compound, space group, functional, remark, energy liberated by reaction with solid Al [eV per Al atom]
Sc2O, "Fd-3m, no. 227", r²SCAN, the crystal is unstable, 1.83